NbVO5 in Pnma; DFT (r2SCAN); formation energy per atom: -2.7 eV per atom
InCaCsBr6 in P312, trigonal; PET-OMat-S (machine-learned potential); C44: 4.22 GPa; ν (Hill average): 0.325; polycrystalline longitudinal sound velocity: 2.160 km s⁻¹; transverse elastic wave velocity in the polycrystal: 1.100 km s⁻¹; Debye characteristic temperature from elastic data: 105.1 K
Ca3La4 in I4/mmm; hybrid DFT (HSE06) (remark: doubtful: it includes the strain energy of another functional's geometry); formation energy per atom: 0.0 eV per atom
ReSc6O12(10-11) surface in R-3, rhombohedral, slab thickness = 11.7 Å; HISS; maximum spin magnetic moment on a single atom: 0.510 μ_B
wurtzite beryllium oxide in P6_3mc, hexagonal, point defect Co_{Be}, 1/36 substitution; hybrid DFT (HSE06); calculated ε(lowest unoccupied) − ε(highest occupied): 5.424 eV; net μ_spin per cell: 3 μ_B; maximum spin magnetic moment on a single atom: 2.498 μ_B
Cu3AsS4 in I-42m, P substituting for As, 1 in 4; DFT (PBEsol); substitution energy E_sub: -0.6 eV
Al4Mo11Nb in Amm2, orthorhombic, point defect Ga_{Al} (next to 11 Mo and 1 Nb), 1/8 substitution; r²SCAN+rVV10; N(E) within ~0.4 eV of E_F: 0.392 states/eV per atom
Sn2Pb2SSe3 in R-3m, rhombohedral, point defect v_{S}⁰, 32-atom cell, chemical potentials of the pure elements; rSCAN (remark: doubtful: it includes the strain energy of another functional's geometry); formation enthalpy: 2.5 eV
Mo8Cr2NbTa in C2/m, monoclinic; DFT (PBEsol); density ρ: 10.55 g cm⁻³; mean nearest-neighbor separation: 2.689 Å; unit-cell parameter a: 8.793 Å; cell length b: 8.786 Å; c lattice constant: 5.154 Å; angle between the a and c axes of the conventional cell: 115.2 degrees
Au2C3SeS2 in P-1; PET-OMAD-S (machine-learned potential); formation energy per atom: 0.2 eV per atom
Sc3GeTe2 in C2/c, (010) surface, 6.0 Å film; DFT (PBEsol); N(E) within ~0.2 eV of E_F: 0.594 states/eV per atom
barium thioaluminate(100) surface in P4/nbm, tetragonal, slab thickness = 15.3 Å; r²SCAN+SOC; electron affinity χ: 2.5 eV